DFT results

[r2SCAN+SOC] ZnBeS2 [I-42d], electrons: S at carrier concentration 1e+18 cm⁻³ and T = 600 K = -488 μV/K, S at carrier concentration 1e+19 cm⁻³ and T = 600 K = -294 μV/K, S at carrier concentration 1e+20 cm⁻³ and T = 600 K = -140 μV/K, S at carrier concentration 1e+21 cm⁻³ and T = 600 K = -65 μV/K
[HSE06+SOC] AsSbSnZn [R3m], valence-band holes: S at carrier concentration 1e+18 cm⁻³ and T = 600 K = 27 μV/K, S at carrier concentration 1e+19 cm⁻³ and T = 600 K = 219 μV/K, S at carrier concentration 1e+20 cm⁻³ and T = 600 K = 128 μV/K
[HSE06+SOC] CaP6Sr8 [R-3], valence-band holes: S at carrier concentration 1e+18 cm⁻³ and T = 600 K = 542 μV/K, S at carrier concentration 1e+19 cm⁻³ and T = 600 K = 345 μV/K, S at carrier concentration 1e+20 cm⁻³ and T = 600 K = 163 μV/K, S at carrier concentration 1e+21 cm⁻³ and T = 600 K = 44 μV/K
[HSE06+SOC] Cu2HgS2Se2Sn [Fmm2], valence-band holes: S at carrier concentration 1e+18 cm⁻³ and T = 600 K = 589 μV/K, S at carrier concentration 1e+19 cm⁻³ and T = 600 K = 445 μV/K, S at carrier concentration 1e+20 cm⁻³ and T = 600 K = 258 μV/K, S at carrier concentration 1e+21 cm⁻³ and T = 600 K = 108 μV/K
[r2SCAN+SOC] Ga2Ge2O7 [C2/m], holes: S at carrier concentration 1e+18 cm⁻³ and T = 600 K = 820 μV/K, S at carrier concentration 1e+19 cm⁻³ and T = 600 K = 622 μV/K, S at carrier concentration 1e+20 cm⁻³ and T = 600 K = 425 μV/K, S at carrier concentration 1e+21 cm⁻³ and T = 600 K = 234 μV/K
[HSE06+SOC] MgNb2O6 [P42/mnm], holes: S at carrier concentration 1e+18 cm⁻³ and T = 600 K = 662 μV/K, S at carrier concentration 1e+19 cm⁻³ and T = 600 K = 464 μV/K, S at carrier concentration 1e+20 cm⁻³ and T = 600 K = 269 μV/K, S at carrier concentration 1e+21 cm⁻³ and T = 600 K = 102 μV/K
[r2SCAN+SOC] BiLaS3 [P2_1/m], n-type conduction (remark: The undoped crystal's own electrons and holes change the coefficient by 10 μV/K or more up to 10¹⁸ per cm³ at 900 K, and the second set's often at heavier doping and lower temperature too. Those values hang on the gap, and on giving electrons and holes the same relaxation time. r2SCAN usually makes a gap too narrow. HSE06 gives these bands a gap of 1.32 eV): S at carrier concentration 1e+18 cm⁻³ and T = 600 K = -538 μV/K, S at carrier concentration 1e+19 cm⁻³ and T = 600 K = -342 μV/K, S at carrier concentration 1e+20 cm⁻³ and T = 600 K = -166 μV/K, S at carrier concentration 1e+21 cm⁻³ and T = 600 K = -42 μV/K
[r2SCAN+SOC] double perovskite LaMgNaO6Te, n-type conduction: S at carrier concentration 1e+18 cm⁻³ and T = 600 K = -504 μV/K, S at carrier concentration 1e+19 cm⁻³ and T = 600 K = -308 μV/K, S at carrier concentration 1e+20 cm⁻³ and T = 600 K = -133 μV/K